Simulation summary

Formula, System, Method, Remark, Result
bare W(110) slab, "C atom (in C3H7Si; bonded to 2 H and 2 C) of reacted Si(nPr)Cl3 (split into C3H7Si (on W) and 3 × Cl (on W)), coverage = 0.88/nm2", PBEsol ΔSCF on r2SCAN+rVV10 geometries, "its lab check passed, but had no case like this; other products may be lower; a charge-transfer final state, so the main line may lie higher", binding energy E_b of the carbon 1s level with respect to the Fermi energy after calibration to one experimental line 284.86 eV
"Cl/Si(100)-(2×1) (1 ML, one Cl per dimer atom)", "C atom (bonded to 3 H and N; one of 2 alike) of intact adsorbed 1,3-dimethylimidazol-2-ylidene, coverage = 0.85/nm2", r2SCAN ΔSCF on r2SCAN+rVV10 geometries, a bond of the surface opens, "E_B(C 1s) (adsorbate-free surface E_vac = 0, calibrated to one experimental line) 291.37 eV"
surface-hydroxylated m-ZrO₂(1̄11) (4.5 OH_br/nm²), "C atom (in C9H17N2O3Zr; bonded to 3 H and N; one of 4 alike) of the adsorbed product of the step O-Zr(C5H5)(NMe2)2* + O3 → O-Zr(NMe2)2(C5H5O3)* (earlier: ZrCp(NMe2)3 binds at O-H and loses NMe2 as HNMe2), coverage = 0.75/nm2", r2SCAN ΔSCF on r2SCAN+rVV10 geometries, "its lab check passed, but had no case like this; the product may have lower forms", "E_B(C 1s) (adsorbate-free surface E_vac = 0, calibrated to one experimental line) 289.96 eV"
α-cristobalite SiO2(101) with 4.9 single silanols per nm², "C atom (in CH3Cl3MoO; bonded to 3 H and O) of the adsorbed product of the step O-MoCl4* + MeOH → O-MoCl3(OMe)* + HCl (earlier: MoCl5 binds at O-H and loses Cl as HCl), coverage 0.61 per nm²", PBEsol ΔSCF on r2SCAN+rVV10 geometries, "its lab check passed, but had no case like this; the product may have lower forms", "E_B(C 1s) (adsorbate-free surface E_vac = 0, calibrated to one experimental line) 292.35 eV"
a-Al₂O₃ with OH coverage of 7.2 nm⁻², "C atom (in a molecule with no bond to the surface; bonded to H, N and C; one of 2 alike) of intact adsorbed pyrrole, coverage = 0.90/nm2", PBEsol ΔSCF on r2SCAN+rVV10 geometries, "one small patch, and a learned potential made the glass; the surface is metastable, as it has a lower form; a bond of the surface opens", "E_B(C 1s) (adsorbate-free surface E_vac = 0, calibrated to one experimental line) 289.76 eV"
a-InGaZnO₄ with OH coverage of 6.9 nm⁻², "C atom (in C4H10Al; bonded to 3 H and C; C-C 1.53 Å) of reacted AlEt3 (split into C4H10Al (on O) and C2H5 (on Ga)), coverage = 0.86/nm2", r2SCAN ΔSCF on r2SCAN+rVV10 geometries, "its lab check passed, but had no case like this; one small patch, and a learned potential made the glass; the surface is metastable, as it has a lower form; other products may be lower", "E_B(C 1s) (adsorbate-free surface E_vac = 0, calibrated to one experimental line) 289.36 eV"
"bare CoSi2(111), ending in a Si-Co-Si trilayer", "C atom (bonded to 3 H and S) of intact adsorbed MeSH, coverage 0.91 per nm²", RPBE ΔSCF on r2SCAN+rVV10 geometries, "its lab check passed, but had no case like this", binding energy E_b of the carbon 1s level with respect to the Fermi energy after calibration to one experimental line 284.78 eV
"bare NiSi(010), in the setting Pnma, whose b is the shortest axis", "C atom (in C5H5; bonded to H and 2 C, and to Si of the surface) of reacted MgCp2 (split into C5H5Mg (on Ni) and C5H5 (on Ni and Si)), coverage 0.89 per nm²", PBEsol ΔSCF on r2SCAN+rVV10 geometries, "its lab check passed, but had no case like this; the thin slab distorts; the surface is metastable, as it has a lower form; other products may be lower", binding energy E_b of the carbon 1s level with respect to the Fermi energy after calibration to one experimental line 284.43 eV
"p(2×1)-O/Mo(110) (0.5 ML, threefold hollow)", "C atom (bonded to 2 H, C and Ru) of intact adsorbed RuCpEt(CO)2, coverage = 0.89/nm2", r2SCAN ΔSCF on r2SCAN+rVV10 geometries, "its lab check passed, but had no case like this", binding energy E_b of the carbon 1s level with respect to the Fermi energy after calibration to one experimental line 283.26 eV
"bare, unpassivated (100) MgO", "C atom (in C2H6N; bonded to 3 H and N; one of 2 alike) of the adsorbed product of the step SiMe3(NMe2) → SiMe3* + NMe2*, coverage = 0.71/nm2", r2SCAN ΔSCF on r2SCAN+rVV10 geometries, "its lab check passed, but had no case like this; the product may have lower forms", "E_B(C 1s) (adsorbate-free surface E_vac = 0, calibrated to one experimental line) 288.93 eV"
amorphous HfO2 with 6.7 OH per nm², "C atom (bonded to 3 H and C) of intact adsorbed BuNH2, coverage 0.84 per nm²", HSE06 ΔSCF on r2SCAN+rVV10 geometries, "its lab check passed, but had no case like this; one small patch, and a learned potential made the glass", "E_B(C 1s) (adsorbate-free surface E_vac = 0, calibrated to one experimental line) 289.88 eV"
clean (001)-oriented C54 TiSi₂ surface, "C atom (bonded to 2 H, N and C; one of 4 alike) of intact adsorbed SiH2(NEt2)2, coverage = 0.64/nm2", r2SCAN ΔSCF on r2SCAN+rVV10 geometries, "its lab check passed, but had no case like this; the thin slab distorts; the surface is metastable, as it has a lower form; partly dissociated, with a bond stretched by over 18%", binding energy E_b of the carbon 1s level with respect to the Fermi energy after calibration to one experimental line 285.60 eV